[DFT (LDA)] RP Ba4Ti3O10, stress-free, space group Fmm2, the ideal Ruddlesden-Popper cell's axes a ≤ b (remark: not checked against measurements): avg. ∠M–X–M (X = anion linking MX₆ octahedra) = 176.4 °
[B3LYP-D4/C-PCM] GaN cluster model GaF2(H2O)-NHGa(OH)2(H2O) in the intermediate state of its Ga–N bond-breaking reaction with HCl in water, 3 further explicit waters, etchant at 1 mol/L, its parts already together, a path on which the metal first binds the new group; at this point: with the bond whole and a new group other than water on the metal: Ga–N_LG distance (LG: leaving group) = 1.973 angstrom, gallium–chlorine distance in the new bond = 2.232 angstrom, angle of the new bond relative to the bond to the leaving group = 117 °
[DD-PBE0 on HSE06 geometries] tetragonal strontium titanium oxide (space group I4/mcm), technetium on the titanium site, charge +2, spin 1/2, about C1 symmetry (remark: some of the distortion may be the host's own): summed spin population Σρ(O) = 0.28 electrons, summed spin population Σρ(Sr) = 0.01 electrons, summed spin population Σρ(Tc) = 0.69 electrons, summed spin population Σρ(Ti) = 0.02 electrons
[r²SCAN-D4/SMD//B3LYP-D4] splitting of the Sn–N bond of SnF3-NHSn(OH)3 (a molecular model of the oxidised surface of tin nitride) on reaction with HCl in water, 3 further explicit waters, etchant at 1 mol/L, its parts already together, a path on which the metal first binds the new group (remark: this method missed its lab check; rough, as its top isn't a saddle; the metal has fewer neighbors than in many solids, so may react far more easily than its film; the metal may hold too few waters; ωB97M-V's barriers on metals are below measured ones; forms with a further bridge, which can be much lower, were left out): largest free energy barrier at 25 °C measured from the reactants or any preceding minimum = 98.8 kJ/mol, log10(k_Eyring/s⁻¹) per bond at 25 °C with 1 mol/L pre-associated etchant = -4.5
[a mean-field microkinetic model on RPBE//rev-vdW-DF2 (worse than guessing on published processes)] CpRh(CO)2/purge/O2/purge/H2/purge sequence for thermal ALD of Rh on Rh(100), doses: 10 Pa for 2 s then 100 Pa for 10 s then 100 Pa for 10 s, with 5 s purges (remark: this model missed its lab check; the precursor already loosens a ligand as it lands; the model has no sink for the precursor's carbon, so any that stays limits growth; saturation is unsure, as dense layers rebuild the surface; no growth of Rh; that may be false, as this functional puts deposition too far uphill; the outcome rests on a by-product's vapour pressure, which is very unsure): net growth per cycle of rhodium at a deposition temperature of 400 °C = -0.11 atoms/nm²
[RPBE on rescaled rev-vdW-DF2 geometries] inward diffusion of B at the Cu(110) surface, 1.8 B atoms/nm², from its most stable site on the surface to that up to 2.15 Å deep (remark: not checked against measurements; the saddle leads to a state with a displaced host atom): overall energy barrier without zero-point correction = 0.24 eV
[DFT-HSE06] monoclinic gallia, titanium on the gallium site neighboring a missing oxygen atom, on the Ga site with 6 O neighbours at a mean 2.00 Å and the O site with 4 Ga neighbours at a mean 2.01 Å, net spin 1 μB at charge +2 and 0 μB at charge +1, in a metastable form at charge +1 (remark: one charge is never the lowest (negative U); it has rearranged away from the named sites; the pair isn't bound at some charges; such values missed their lab check): lattice relaxation energy in charge state +2, starting from the relaxed structure of charge state +1 = 1.29 eV
[PBEsol (partly with r²SCAN force constants) + T-matrix] c-boron nitride, titanium interstitial, neutral (remark: not checked against measurements; from a small supercell, whose images affect the defect strongly): lowest phonon resonance frequency (sharp or broad resonance) in the scattering phase shifts = 8.3 THz
[PBEsol on r²SCAN geometries] an extra La atom in amorphous Al3O3N, charge +2, Fermi level at mid-gap, mean over cells' lowest sites (remark: not checked against measurements; a learned potential made the glass; charge or spin leaves the guest in some cells): incorporation energy with respect to bulk La = -1.52 eV, solution energy relative to a free La atom = -6.27 eV
[DFT-r2SCAN] amorphous In-Ga oxide (In:Ga = 3:1), Ga atom (bonded to 5 O; 3.57 Å from the defect) at interstitial H (charge +1; as a hydroxyl; nearest metals In at 2.5 Å, In at 2.7 Å, In at 2.9 Å, In at 3.2 Å and In at 3.3 Å) (remark: such values missed their lab check; a learned potential made the glass; the sign means little, as η is near 1): quadrupole interaction constant C_Q of the ⁷¹Ga nucleus = 20.4 MHz, EFG asymmetry parameter η = 0.97
[RPBE on rescaled rev-vdW-DF2 geometries] N absorbed interstitially below the stepped Mo(321) surface, the most weakly bound atom of an adsorbed layer of 5.4 N atoms/nm² (3 per cell), with the others left on the surface, most stable site up to 2.15 Å deep (remark: the same calculation in rev-vdW-DF2 missed its lab check on pure metals): ΔE vs. N(ads) = 1.33 eV
[LAK on r²SCAN geometries] amorphous In-Ga-Zn-O (In:Ga:Zn = 4:1:1), In atom (bonded to 5 O; 3.27 Å from the defect) at an O vacancy holding one H (charge +1; as H on metal; the missing O was bonded to 2 In and 1 Ga; nearest metals Ga at 1.7 Å, In at 2.4 Å, In at 2.6 Å, In at 3.3 Å and In at 3.6 Å) (remark: such values missed their lab check, which had only other elements; a learned potential made the glass): ¹¹⁵In NQCC (C_Q) = -186 MHz
[DFT-r2SCAN] zircon (ZrSiO4), nitrogen on the oxygen site neighboring a missing oxygen atom, charge +3: atoms-in-molecules (AIM) charge of one oxygen atom 1.8 Å from the defect's center = -1.09 e, atoms-in-molecules (AIM) charge of one zirconium atom 2.0 Å from the defect's center = 2.65 e, atoms-in-molecules (AIM) charge of one zirconium atom 2.1 Å from the defect's center = 2.73 e, atoms-in-molecules (AIM) charge of one oxygen atom 2.6 Å from the defect's center = -1.47 e, atoms-in-molecules (AIM) charge of one oxygen atom 2.7 Å from the defect's center = -1.48 e, atoms-in-molecules (AIM) charge of one silicon atom 2.9 Å from the defect's center = 3.14 e
[rev-vdW-DF2] formation of gas-phase Mo2Cl10 from crystalline Mo2Cl10, molecular crystal, space group P21/c, 4 formula units per primitive cell (remark: this method missed its lab check on differences between like compounds; the crystal's electronic state is unsure): change in zero-point vibrational energy (ZPVE) upon sublimation = -1.3 kJ/mol
[optB86b-vdW on r²SCAN geometries] orthorhombic rhodium silicide (space group Pnma), nickel diffusion via vacancies, on Rh's site, paired with a vacancy of Rh, axes b < a < c (remark: not checked against measurements; activation energies built on it missed their lab check): energy barrier for migration parallel to [010] = 2.58 eV, upper bound on the migration barrier within the (001) plane = 3.03 eV, upper-bound activation energy for migration in three dimensions = 3.13 eV, highest saddle-point energy for solute jumps, relative to the most stable solute–vacancy pair = 2.58 eV
[r²SCAN+rVV10] amorphous SiBCN containing 8 atomic percent hydrogen (modeled as Si28B24N54C8H10), reaction B-C + HBr → B-Br + H-C of one molecule with one B-C bond, at one 1.61 Å bond picked for a low transition state and for a low product, with the attacked B bonded to 2 N and 1 C, and the leaving C to 4 B at angles of 109°, 111° and 118° to the bond (remark: this method missed its lab check on reaction energies; the glass is a bond-switching model; this glass's gap and easiest reactions may be those of defects): ΔEr with respect to the isolated gas molecule and the empty glass host (exothermic if < 0) = -1.42 eV
[DFT-HSE06] Zn on Hf's site near the interface of amorphous HfO2 on amorphous In3GaZn2O8, 2.5 Å into the amorphous HfO2 from interface 2, at a site bonded to 7 O (remark: one site in one model): net spin magnetic moment in charge state -1 = 1 Bohr magnetons, d_min of the Zn atom (bond to O, q = -1) = 2.021 angstrom, IAO charge of the Zn atom, charge state -1 = 1.54 e, highest Hirshfeld atomic spin density, on O, q = -1 = 0.55 Bohr magnetons
[ωB97M-V//ωB97X-D3(BJ)] ligand exchange between MoI4 and SiH3N(CH3)2 to give Mo(N(CH3)2)I3 and SiH3I in the gas phase (remark: not checked against measurements): enthalpy of reaction at 298 K = -18.5 kJ/mol, reaction Gibbs free energy (T = 100 °C, p = 1 bar) = -21.8 kJ/mol, reaction Gibbs free energy (T = 200 °C, p = 1 bar) = -22.7 kJ/mol, reaction Gibbs free energy (T = 300 °C, p = 1 bar) = -23.8 kJ/mol, reaction Gibbs free energy (T = 400 °C, p = 1 bar) = -24.8 kJ/mol
[HSE06-D3(BJ)//r²SCAN+rVV10] non-crystalline SiO2 with free OH at an areal density of 1.4 nm⁻², etch step (*O)2SiF2 + HF(g) + NH3(g) → (*O)SiF3 + *OH + NH3(g) (HF breaking the Si-O back bond, with NH3 as the proton's relay; once the site has reacted with 1 HF), at the Si that starts bonded to F at 1.58, F at 1.58, O at 1.59 and O at 1.61 Å, whose 1.59 Å bond breaks, 1.45 nm² cell (remark: r2SCAN+rVV10 missed its lab check on barriers; a barrierless path may exist; one patch of a glass that a learned potential made; one site of one small amorphous model; other bonds change too; the saddle may be that of another motion; the surface is metastable, as it has a lower form): barrier height referenced to an intermediate = 0.71 eV, relative TS energy (separated reactants = 0) = -0.80 eV
[r²SCAN+rVV10] Si(100)-(2×1), with one H on each dimer atom, reaction Si-H* + Ti(OMe)4 → Si-Ti(OMe)3* + MeOH (ligand exchange on a hydrogen-ended surface), 1.18 nm² cell: TS bond length of the new H-O bond = 1.10 angstrom, TS bond length of the new Ti-Si bond = 3.57 angstrom, TS bond length of the scissile Si-H bond = 1.98 angstrom, TS bond length of the scissile Ti-O bond = 2.00 angstrom
[DFT-r2SCAN] a-GaZnO (Ga:Zn = 2:1), O atom (bonded to 2 Ga and 1 Zn; 3.62 Å from the defect) at an O vacancy (charge 0; the missing O was bonded to 2 Ga and 1 Zn; nearest metals Ga at 1.5 Å, Ga at 1.6 Å, Zn at 2.4 Å, Zn at 3.1 Å and Ga at 3.2 Å) (remark: such values missed their lab check; a learned potential made the glass): ¹⁷O quadrupole coupling C_Q (eQV_zz/h) = 5.82 MHz, EFG asymmetry parameter η = 0.83
[r²SCAN+rVV10] rock salt AlN with Mg on 16.7% of the cation sites and Sn on 16.7% of the cation sites, stress-free, one quasi-random Al32Mg8Sn8N48 cell: effective coordination number of N = 5.8, average first-shell bond length of N = 2.083 angstrom
[PBEsol + harmonic transition-state theory on rescaled r²SCAN geometries and vibrations] cubic purple gold (space group Fm-3m), bromine interstitial migration (remark: not checked against measurements; the lowest interstitial has a host atom off its site, which may take a high barrier to reach; in the undisturbed crystal it would dissolve less, bind to vacancies much more strongly and perhaps move faster; the barrier differs much at the rougher settings that chose the path; most of the impurity would be trapped at vacancies, so a measured diffusivity would be lower; reaching this path from the most stable site may cost more): base-10 logarithm of the diffusivity D (m²/s) at 100 °C = -14.8, base-10 logarithm of the diffusivity D (m²/s) at 400 °C = -11.5, base-10 logarithm of the diffusivity D (m²/s) at 800 °C = -9.9, Arrhenius activation energy Ea of diffusion at 400 °C = 0.56 eV, log10 D0 (D0 in m²/s, T = 400 °C) = -7.3
[RPBE//rev-vdW-DF2] splitting of Ni(PF3)3* into Ni(PF3)2* and PF3* on the Ni2Al3(10-11) surface with aluminum as the outermost layer (remark: no saddle was found on the path): activation energy along the proposed path, from the adsorbed reactant = 0.20 eV
[PBEsol ΔSCF on r²SCAN geometries] cubic Sc2O3 (space group Ia-3), F on O's site next to a vacancy of O, charge -3, atom: F with 4 Sc at 2.15 to 2.53 Å and 5 O at 2.69 to 2.78 Å, part of the defect (remark: such values missed their lab check, which had only other elements): F 1s binding energy minus that of fluorine substituting for oxygen in charge state +1 = -1.44 eV
[DFT-HSE06] an O vacancy with 2 N in place of 2 O beside it near the interface of SiO2 on the polar faces of GaN, 0.7 Å into the amorphous SiO2 from interface 1, the Ga face, (0001), of GaN against SiO2 (remark: one site in one model; the defect moves or rebonds away from this site; this method missed its lab check): a_iso (69Ga, atom with the most spin, q = -1) = 3063.3 MHz
[DFT-r2SCAN] amorphous In-Ga-Zn-O (In:Ga:Zn = 1:3:6), O atom (bonded to 1 Ga and 2 Zn; 2.55 Å from the defect) at an O vacancy with one H 2.3 Å away (charge -1; as H on metal; the missing O was bonded to 1 Ga and 3 Zn; the metals nearest to the vacant site are Ga at 1.5 Å, Zn at 1.7 Å, Zn at 1.7 Å, Zn at 2.6 Å and In at 3.4 Å) (remark: not checked against measurements; a learned potential made the glass; metals trap two of the electrons, and in HSE06 such forms are almost never as stable as charge +1; without the cell's charged background, about 0.2 eV higher per unit of positive charge; with the core hole its sign may differ): initial-state O 1s core-level binding energy shift relative to the O average in the defect-free film = -0.47 eV, initial-state ΔBE(O 1s) vs. the same atom without the defect = -0.13 eV
[PBEsol on HSE06 geometries] rutile titania (space group P4_2/mnm), manganese on the titanium site, charge -1, spin 2, about D2h symmetry, nucleus: O with 2 Ti at 1.86 to 1.87 Å and 1 Mn at 2.09 Å, 2.09 Å from the atom with the most spin, mean of 2 alike: ¹⁷O Fermi contact term = -11.5 MHz, anisotropic part b of the ¹⁷O hyperfine interaction (A∥ = a_iso + 2b) = -0.48 MHz, CQ(¹⁷O) = -2.00 MHz, spin-up minus spin-down electron count in the atom's Voronoi cell = 0.036 electrons
[rev-vdW-DF2] reaction Si3H8* → SiH3SiHSiH3* + H* on Ru/Si-terminated CsCl-type RuSi(110) with 6.2 CO per nm² preadsorbed, 0.97 nm² cell (remark: the barrier may be too high, as the path starts above the reactants' lowest state): Si-H bond length in the transition state (breaking bond) = 3.32 angstrom, rigid-slab imaginary frequency at the first-order saddle point, given as a positive number = 392 cm-1, net Bader charge of the adsorbate at the transition state = -0.23 e, ZPVE correction to the forward barrier height = -0.02 eV
[rev-vdW-DF2] reaction Ru(CH2CHCH2)2(cod)* → Ru(CH2CHCH2)(CH2CHCH)(cod)* + H* on Ru(0001) precovered with 7.5 CO per nm², 1.59 nm² cell, cod: 1,5-cyclooctadiene (remark: this method missed its lab check on clean surfaces' barriers): Ea from the adsorbed reactant = 0.61 eV
[ωB97X-D3(BJ)] exchange reaction GeCl3CH3(g) + Al(CH3)3(g) → GeCl2(CH3)2(g) + Al(CH3)2Cl(g): singlet TS entropy relative to isolated reactants (T = 298 K, p = 1 bar) = -192.6 J/(mol K), ZPE contribution to ΔH‡ relative to the separated reactants on the singlet surface = 9.0 kJ/mol
[LAK on r²SCAN geometries] a-InGaO (In:Ga = 1:2), O atom (bonded to 2 In and 1 Ga at 1.84 to 2.13 Å) (the lower in coupling of 2 such), defect-free, quenched sample 8 (remark: such values missed their lab check; a learned potential made the glass): ¹⁷O quadrupole coupling C_Q (eQV_zz/h) = 5.02 MHz